Computed values

InTaO4 (11-1) with a Ni (100) overlayer | r²SCAN+rVV10 with HSE06 band edges (remark: this method failed a lab check: a barrier's change between two metals on one substrate) | electron barrier 1.74 eV | hole barrier 3.62 eV
SrNb2O6 (010) on Ge (110) | r²SCAN+rVV10 | work of separation 0.906 J/m² | shortest distance across 1.92 Å | interface dipole -1.29 eV
β-Al0.25In0.25Ga1.5O3–β-Ga1.5Al0.5O3 heterointerface grown on β-In0.25Ga1.75O3(010) | a dielectric-dependent hybrid with spin–orbit coupling | electron barrier from the first layer into the second 0.418 eV | calculated first layer's gap 4.90 eV | calculated second layer's gap 5.24 eV
monoclinic ScOF [P21/c] | DFT (r2SCAN) | density 3.87 g/cm³ | energy above competing phases -28 meV/atom | cohesive energy 6.66 eV/atom
KBr (100) on WO3 (001) | r²SCAN+rVV10 | work of separation 0.151 J/m² | shortest distance across 2.75 Å | interface dipole -0.494 eV
TaB2 (10-12) on TiSi (110) | r²SCAN+rVV10 | work of separation 3.09 J/m² | shortest distance across 2.29 Å | contact potential 0.0962 eV
AlSb (110) on Ga2Se3 (010) | r²SCAN+rVV10 with HSE06 band edges | valence offset (film less substrate) 0.631 eV | conduction offset (film less substrate) 0.129 eV
amorphous Ge0.9Si0.1O1.22N0.52 on GaN | r²SCAN with hybrid band edges (remark: a learned potential made the glass) | hole barrier 0.903 eV
TiN (100) on CaMgC2O6 (21-34) | r²SCAN+rVV10 | shortest distance across 2.13 Å | interface dipole 0.126 eV
CuBS2 (103) on Al4CO4 (110) | r²SCAN+rVV10 with HSE06 band edges | valence offset (film less substrate) 1.68 eV | conduction offset (film less substrate) -0.790 eV
MgBr2/WS2 vdW heterojunction | r²SCAN+rVV10 | binding energy 12.5 meV/Å² | spacing 3.57 Å | interface dipole -0.0559 eV
Mg3Ta on an a-HfSiO4 substrate | DFT (r2SCAN) (remark: a learned potential made the glass; this method failed a lab check: effective work function on HfO₂) | effective work function 3.65 eV
tetragonal YSi2 (001) on Sr3Sn2O7 (100) | r²SCAN+rVV10 | shortest distance across 1.84 Å | interface dipole 3.44 eV
SnSe2 (0001) on NdNbO4 (22-1) | r²SCAN+rVV10 with HSE06 band edges (remark: 4f levels left out) | valence offset (film less substrate) 1.23 eV | conduction offset (film less substrate) -2.69 eV
Ga0.3125In0.6875As–Al0.75In0.25As heterointerface grown on InP(001) | HSE06 with spin–orbit coupling | electron barrier from the first layer into the second 0.915 eV | hole barrier from the first layer into the second 0.361 eV | calculated first layer's gap 0.477 eV | calculated second layer's gap 1.75 eV
Mo2C (010) on Cu3Al (100) | r²SCAN+rVV10 | work of separation 3.78 J/m² | shortest distance across 2.04 Å | contact potential -0.431 eV